Cs2NbTe3 [No. 12]
functional: PBE
net magnetic moment: 0.0 μB per atom

WCrReP [No. 121]
functional: r2SCAN
largest atomic moment: 2.26 μB
magnetisation: 0.00 T
size of the spin polarisation at Fermi level: 0.0 %
lead of parallel spins over the best other order: -10 meV per magnetic atom